[HISS] an O vacancy with added S near the interface of amorphous SiO2 on amorphous InGaZnO4, 0.7 Å into the amorphous InGaZnO4 from interface 2 (remark: one site in one model; shallow levels aren't counted): stable charge state at the VBM of amorphous InGaZnO4 = 2 e, defect charge state with the Fermi level at the conduction band edge of amorphous InGaZnO4 = 0.00 e
[rev-vdW-DF2//r2SCAN+rVV10] SH/H-terminated Ge(100)-(2×1), one of each per dimer, with all SH groups on the same side of the dimer row, reaction S-H* + InMe3 → S-InMe2* + CH4 (first ligand exchange), cell cross-section 1.28 nm² parallel to the surface (remark: r2SCAN+rVV10 missed its lab check on barriers): ΔE‡ (from the adsorbed state) = 0.59 eV, TS energy vs. separated reactants = -0.03 eV, Ea,rev (from adsorbed products) = 2.13 eV, overall energy barrier including desorption (largest rise from any state to a later one) = 0.59 eV
[r2SCAN+rVV10//rev-vdW-DF2] reaction 2 Ni(Me-amd)2(g) + SiH3CH3(g) → Ni2Si(s) + 4 CH3NC(CH3)NCH2(g) + 7/2 H2(g) + CH3(g), Me-amd: N,N'-dimethylacetamidinate (remark: this method missed its lab check, putting depositions too far uphill): reaction energy from total electronic energies = 4.59 eV, free energy change of the reaction at 200 °C, 1 bar of each gas = 0.13 eV, free energy change of the reaction at 300 °C, 1 bar of each gas = -0.63 eV, free energy change of the reaction at 400 °C, 1 bar of each gas = -1.40 eV
[ωB97M-V/SMD//B3LYP-D4] intermediate in the aqueous oxidation of the Si-C bond of SiF3-CH2SiH3 (a cluster model of SiC or SiCO) by peracetic acid, 3 further explicit waters, etchant at 1 mol/L, multistep oxidation; at this point: adduct: Si-C Wiberg bond order (bond to the leaving group) = 0.71, IAO net charge q(Si) of the central atom = 1.83 e, IAO atomic charge on the departing C atom = -1.11 e
[r2SCAN ΔSCF on r2SCAN+rVV10 geometries] uncovered, distorted (100) face of TaN in its cubic phase, surface Ta atom (bonded to 5 N, and to I of the adsorbate; 0.5 Å below the adsorbate-free surface's top heavy atom; one of 4 alike) beside intact adsorbed HfI4, surface coverage 0.65 nm⁻² (remark: its lab check passed, but had no case like this; the thin slab distorts; the surface is metastable, as it has a lower form; the slab is probably too thin, so it may be 0.4 eV off; its calibration, in a metal, may not carry over): EB(Ta 4f7/2) (EF = 0, calibrated to one experimental line) = 23.80 eV
[transition-state theory with Eckart tunneling on PBE0-D3(BJ)//ωB97X-D3(BJ)] gas-phase ligand transfer Hf(N(CH3)2)4 + SiH2Cl2 -> Hf(N(CH3)2)3Cl + SiH2ClN(CH3)2 (remark: not checked against measurements; a far lower saddle may exist; overstated, as the saddle lies below the reactants): log10 rate constant (cm3 molecule-1 s-1, 100 °C, high-P limit) = -11.1, log10 rate constant (cm3 molecule-1 s-1, 200 °C, high-P limit) = -12.2, log10 rate constant (cm3 molecule-1 s-1, 300 °C, high-P limit) = -12.9, log10 rate constant (cm3 molecule-1 s-1, 400 °C, high-P limit) = -13.3
[RPBE ΔSCF on r2SCAN+rVV10 geometries] Ir(111), with a quarter layer of O in fcc hollows (2×2), surface Ir atom (bonded to 9 Ir, and to Br of the adsorbate; 1.2 Å below the adsorbate-free surface's top heavy atom; one of 5 alike) beside reacted TiBr4 (split into Br3Ti (on Ir and O) and Br (on Ir)), coverage 0.98 per nm² (remark: its lab check passed, but had no case like this; other products may be lower): EB(Ir 4f7/2) (EF = 0, calibrated to one experimental line) = 60.49 eV, ΔEB(Ir 4f7/2) relative to the substrate line = -0.32 eV
[rev-vdW-DF2] bare TiO2(110) in the rutile structure, ordered monolayer of C6H6O (R-OH → RO* + H*, R = phenyl, H* on a surface anion), grafting density 2.61 molecules/nm², 1 per simulation cell (remark: this kind of calculation missed its lab check; sensitive to the slab's thickness; such changes were mostly too negative): ΔΦ (vacuum level shift, no band bending) = -1.11 eV
[DFT-r2SCAN] a-InGaO (In:Ga = 3:1), In atom (with a share of the trapped electrons; neighbours O at 2.10, 2.15 and 2.21 Å; nearest metal In at 3.07 Å; 2.59 Å from the defect) at interstitial H (charge -1; as a hydroxyl; nearest metals In at 2.6 Å, In at 2.6 Å, In at 2.9 Å, In at 3.2 Å and In at 3.5 Å) (remark: such values missed their lab check, which had only other elements; a learned potential made the glass; metals trap two of the electrons, and in HSE06 such forms are almost never as stable as charge +1; the sign means little, as η is near 1): ¹¹⁵In quadrupolar coupling constant C_Q = -236 MHz, asymmetry ηQ of the quadrupole coupling tensor = 0.92
[rev-vdW-DF2] hydroxylated m-HfO2(-111) surface (OH coverage: 2.3 nm⁻² terminal, 2.3 nm⁻² bridging), band of the C-H stretch of CH bonded to two C and Hf (10 modes per cell) at the reacting site after the step O-H* + HfCp2Cl2 → O-Hf(C5H5)2Cl* + HCl, cell covering 1.3 square nanometres (remark: the product may have lower forms): bond length averaged over the stretching bonds = 1.090 Å
[G0W0@ωB97X-D3(BJ)//ωB97X-D3(BJ)] gaseous HOCH2CH2OH, name: ethylene glycol: ionization energy of occupied level 1, counted from the highest, degenerate levels grouped = 10.8 eV, ionization energy of occupied level 2, counted from the highest, degenerate levels grouped = 11.4 eV, ionization energy of occupied level 3, counted from the highest, degenerate levels grouped = 12.5 eV, ionization energy of occupied level 4, counted from the highest, degenerate levels grouped = 13.3 eV, ionization energy of occupied level 5, counted from the highest, degenerate levels grouped = 14.6 eV, ionization energy of occupied level 6, counted from the highest, degenerate levels grouped = 15.2 eV
[r2SCAN on r2SCAN+rVV10 geometries] pristine tantalum (110) substrate, Cl atom (in Cl3W; bonded to W, and to 3 Ta of the surface; one of 3 alike) of the adsorbed product of the step WCl4* → WCl3* + Cl* (earlier: WCl5 dissociates at its bond to Cl), surface coverage 0.81 nm⁻² (remark: the product may have lower forms): Bader atomic charge q(Cl) in the electronic ground state = -0.72 e, atoms-in-molecules (AIM) charge on Cl with the core vacancy present and its charge counted = -0.20 e, extra electrons in the adsorbate's Bader volumes with the core hole relative to the ground state (overestimate of charge transfer) = 0.64, range of initial-state Cl 2p3/2 core-level shifts among like atoms (max − min) = 0.32 eV
[PBEsol on HSE06 geometries] coherently strained Si0.5Ge0.5 on (001) silicon, Ge vacancy (charge 0; 2.1 Å into the Si0.5Ge0.5 from the interface; nearest its centre are Si at 2.0 Å, Si at 2.0 Å and Ge at 2.1 Å) in a stack (remark: atoms' shifts narrowly missed their lab check; one small model of the interface): average initial-state Ge 2p BE shift due to the defect for 2 atoms 3.8 Å from its center = -0.07 eV, average initial-state Si 2p BE shift due to the defect for 5 atoms 3.9 Å from its center = -0.08 eV, defect-induced initial-state Ge 2p CLS of a single atom at 3.9 Å from the centre of the defect = -0.05 eV, defect-induced initial-state Si 2p CLS of a single atom at 4.4 Å from the centre of the defect = 0.00 eV
[PBEsol ΔSCF on r2SCAN+rVV10 geometries] pristine molybdenum (110) substrate, Ti atom (bonded to 4 Br, and to 4 Mo of the surface) of intact adsorbed TiBr4, surface coverage 0.89 nm⁻² (remark: its lab check passed, but had no case like this; partly dissociated, with a bond stretched by over 18%; its calibration, in a metal, may not carry over; at best metastable, as a reacted form is lower; less sure for a transition metal in a compound): EB(Ti 2p3/2) (EF = 0, calibrated to one experimental line) = 453.96 eV
[LAK on r2SCAN geometries] non-crystalline In–Ga–Zn oxide with [In]:[Ga]:[Zn] = 1:3:2, O atom (bonded to 3 Ga; 2.87 Å from the defect) at interstitial H (charge +1; as a hydroxyl; nearest metals Ga at 2.4 Å, In at 2.6 Å, Ga at 2.7 Å, Zn at 2.9 Å and Ga at 3.2 Å) (remark: such values missed their lab check; a learned potential made the glass): nuclear quadrupole coupling constant C_Q of ¹⁷O = 5.13 MHz
[harmonic transition-state theory on r2SCAN+rVV10//rev-vdW-DF2] surface step NbF5* + Si* → NbF4* + SiF* on the Si-terminated NbSi2(10-12) surface carrying 13.7 preadsorbed Si per nm², 1.53 nm² of surface per periodic cell (remark: the same calculation in rev-vdW-DF2 missed its lab check on clean surfaces' barriers; a ligand has nearly left the adsorbed molecule; the surface itself rearranges; the layer has a lower arrangement that the search missed; may be too fast, as any rise to the separated fragments isn't counted): log₁₀(k1/s⁻¹), forward step, per site with θ = 1 for each adsorbed reactant, T = 200 °C = 4.7, log₁₀(k1/s⁻¹), forward step, per site with θ = 1 for each adsorbed reactant, T = 300 °C = 6.1, log₁₀(k1/s⁻¹), forward step, per site with θ = 1 for each adsorbed reactant, T = 400 °C = 7.2
[DFT-HSE06] 4H-SiC (space group #186), O in an interstitial position complexed with Mg incorporated on the Si sublattice, 4H polytype, charge -1, spin 1/2, on the quasi-cubic site of Si, about Cs symmetry, nucleus: C with 1 O at 1.35 Å, 2 Si at 1.81 Å and 1 Mg at 2.34 Å, with the most spin: A_iso(¹³C) = 76.3 MHz, b(¹³C) (where A∥ = a + 2b) = 65.6 MHz, spin density integrated over the atom's Voronoi cell = 0.650 electrons, Ns↑ − Ns↓ in the atom's PAW sphere = 0.022 electrons, PAW-sphere p spin population of the atom = 0.349 electrons
[TASK on r2SCAN geometries] GaSb (F-43m) with Te on 1.56% of the Sb sites (2.7×10²⁰ cm⁻³), periodic array of neutral dopants, at the undoped r2SCAN+rVV10 lattice, no spin-orbit coupling (remark: not checked against measurements): number of conduction-band electrons per donor = 1
[RPBE on r2SCAN+rVV10 geometries] 1H-WSe2 monolayer, free-standing, with one top-side Se point vacancy and one Re atom (remark: the same calculation in r2SCAN+rVV10 missed its lab check): E_ads at the most favorable site, referenced to the isolated atom, positive for binding = 3.78 eV, transition-state energy relative to the isolated atom, for passage through the sheet = -1.30 eV, energy at the most stable site relative to an adatom on the pristine sheet = -3.71 eV, transition-state energy for passing through the sheet, relative to an adatom on the pristine sheet = -1.23 eV
[r2SCAN+rVV10] adsorbed tin cluster of 3 atoms on single-layer MoSe2, putative global minimum, unreacted with the surface (remark: this method missed its lab check): Eb = [n E_adatom/slab − E_cluster/slab − (n − 1) E_slab]/n = 1.15 eV, detachment energy of one atom to an isolated adatom = 1.86 eV, binding energy per atom relative to free atoms (positive = bound) = 2.26 eV
[harmonic transition-state theory on optB88-vdW//rev-vdW-DF2] I transfer from adsorbed TiI4 to the surface, leaving adsorbed TiI3, on Si-terminated C54-TiSi2(111) already bearing 3.7 N(CH3)2 per square nanometer, 1.36 nm² of surface per periodic cell (remark: the same calculation in rev-vdW-DF2 missed its lab check on clean surfaces' barriers; the surface itself rearranges; the layer rearranges into a higher form than its reference, and a lower one may exist; may be too fast, as any rise to the separated fragments isn't counted): log10(k1/s⁻¹), forward step, T = 200 °C = -4.0, log10(k1/s⁻¹), forward step, T = 300 °C = -1.3, log10(k1/s⁻¹), forward step, T = 400 °C = 0.6, log10(reaction probability per collision from the gas) at 300 °C, site blocking by the layer ignored = -9.9
[LAK + Landauer transport] Sn at the Σ3 (112) coherent twin (symmetric tilt about [1-10]) in bcc W, sitting substitutionally on W positions, solute excess counted as 1.36 solute atoms per nm² (remark: the same calculation in r2SCAN missed its lab check on pure metals' clean boundaries; the functionals differ widely on the added resistance; may not be converged): solute-induced increase in specific grain boundary resistance = 0.33 fΩ m², RA product = 1.43 fΩ m², mean electron reflectivity = 51.2 %, specific Landauer conductance (per unit area) = 0.3571 ×10¹⁵ S/m²
[transition-state theory on PBEsol with r2SCAN+rVV10's prefactor] a single Ru adatom at a close-packed step of Ag(100) (remark: the same calculation in r2SCAN+rVV10 missed its lab check on barriers; the adatom is metastable, as it's lower once it enters or rearranges the surface): hopping rate per path for step descent at 25 °C = 7.5e-11 s⁻¹, hopping rate per path for step descent at 100 °C = 2.8e-06 s⁻¹, hopping rate per path for step descent at 250 °C = 0.46 s⁻¹, hopping rate per path for step descent at 400 °C = 360 s⁻¹
[r2SCAN+rVV10] Pca2_1 HfO2:(Al,Gd) with 6.25% Al and 6.25% Gd on the cation sublattice and 3.12% charge-compensating V_O on the O sublattice, zero stress, single Hf28Al2Gd2O62 SQS cell, homogeneous polarization switching with polar and spacer layers interchanged (remark: this method missed its lab check; the polar phase is strongly distorted; real films switch at far lower fields): intrinsic coercive field from max. dE/dP along the path, forward switching = 6.9 MV/cm, Ec,int from the path's maximum slope, backward direction = 4.4 MV/cm
[DD-PBE0 on HSE06 geometries] MgO (space group Fm-3m), Al on Mg's site next to Sc on Mg's site, charge +1, spin 1/2, about C2v symmetry: total aluminum spin population = 0.01 electrons, total magnesium spin population = 0.08 electrons, total oxygen spin population = 0.19 electrons, total scandium spin population = 0.72 electrons
[PBE0-D3(BJ)//ωB97X-D3(BJ)] gas-phase dissociation Te(NHMe)(NEtMe) → Te(NEtMe) + NHMe (remark: not checked against measurements): 0 K bond dissociation energy = 1.88 eV
[DFT-r2SCAN] non-crystalline In–Ga–Zn oxide with [In]:[Ga]:[Zn] = 5:1:3, O atom (bonded to 2 In and 2 Zn; 3.43 Å from the defect) at interstitial H (charge -1; as a hydroxyl; nearest metals Zn at 2.5 Å, Zn at 2.8 Å, In at 2.8 Å, In at 2.8 Å and Zn at 2.8 Å) (remark: not checked against measurements; a learned potential made the glass; it may ionize in a larger cell; metals trap two of the electrons, and in HSE06 such forms are almost never as stable as charge +1; includes a lasting rearrangement of the glass; without the cell's charged background, about 0.2 eV higher per unit of positive charge; with the core hole its sign may differ): initial-state contribution to the O 1s binding energy shift from the average over O atoms in the defect-free film = 0.31 eV, O 1s binding energy shift without final-state effects, relative to the same atom in the absence of the defect = 0.05 eV
[HSE06 ΔSCF on r2SCAN+rVV10 geometries] β-Si3N4(10-10) termination carrying 4.5 NH2 + 4.5 NH per nm², Hf atom (bonded to 4 N, and to 2 N of the surface) of intact adsorbed Hf(NMe2)4, surface coverage 0.76 nm⁻² (remark: not checked against measurements; less sure for a transition metal in a compound): change in hafnium 4f7/2 binding energy from Hf bound to 4 N in tetrakis(dimethylamino)hafnium gas = -1.55 eV
[HISS] F_O in low-density a-InGaZnO4 (4.75 g/cm³), in place of an O atom that had three In nearest neighbors at 2.11, 2.14 and 2.26 Å (remark: a learned potential made the glass; not checked against measurements; one site in one model): Fermi level, counted upwards from the conduction band minimum, at which the ion takes two electrons and parts into a neutral O vacancy and a distant ion (charge +1) = -0.04 eV
[DD-RSH-CAM] ferroelectric LiTaO3 (space group R3c), interstitial Pt (remark: a lower state may be missing; spin-orbit coupling matters here, and is left out; less sure for a partly filled d or f shell; a charge may not be stable; the carriers may be the host's own; the guest may have taken a host atom's site; this method missed its lab check): trap level Et − Ev (5+/4+) = 1.29 eV, trap depth Ec − Et (5+/4+) = 5.25 eV
[r2SCAN on HSE06 geometries] wurtzite AlN (space group #186), Li incorporated on the Al sublattice complexed with Ge incorporated on the Al sublattice, q = +1, S = 1, approximate C1 symmetry (remark: the ground state is unsure): total aluminum spin population = 0.00 electrons, total germanium spin population = 0.00 electrons, total lithium spin population = 0.06 electrons, total nitrogen spin population = 1.94 electrons
[DFT-r2SCAN] non-crystalline In–Ga–Zn oxide with [In]:[Ga]:[Zn] = 10:1:1, O atom (bonded to 3 In and 1 Zn; 2.46 Å from the defect) at an O vacancy (charge +2; the missing O was bonded to 3 In and 1 Zn; nearest metals In at 2.0 Å, Zn at 2.2 Å, In at 2.2 Å, In at 2.9 Å and Zn at 3.1 Å) (remark: not checked against measurements; a learned potential made the glass; includes a lasting rearrangement of the glass; without the cell's charged background, about 0.2 eV higher per unit of positive charge; with the core hole its sign may differ): initial-state contribution to the O 1s binding energy shift from the average over O atoms in the defect-free film = 0.38 eV, O 1s binding energy shift without final-state effects, relative to the same atom in the absence of the defect = 0.43 eV